[r2SCAN+rVV10] bare Ir(111), W atom (in C5O5W; bonded to 5 C, and to 3 Ir of the surface) of the adsorbed product of the step W(CO)6 → W(CO)5* + CO*, coverage 0.98 per nm² (remark: the product may have lower forms): shortest W-C bond distance = 2.02 Å, W-C bond length (max) = 2.19 Å, distance from W to the nearest surface Ir atom = 2.63 Å, maximum bond length r_max(W–Ir_surf) = 2.77 Å, perpendicular height above the outermost heavy atom of the adsorbate-free substrate = 2.3 Å
[r2SCAN+rVV10] aminated monoclinic HfO2(001) with 3.8 × 10¹⁴ cm⁻² bridging NH2 and 3.8 × 10¹⁴ cm⁻² bridging OH, W atom (in C6O6W; bonded to 6 C) of reacted W(CO)6 (turned into C6H2NO6W (with NH2 from the slab, on Hf)), coverage 0.95 per nm² (remark: the surface is metastable, as it has a lower form; other products may be lower): shortest W-C bond distance = 2.00 Å, W-C bond length (max) = 2.25 Å, perpendicular height above the outermost heavy atom of the adsorbate-free substrate = 2.6 Å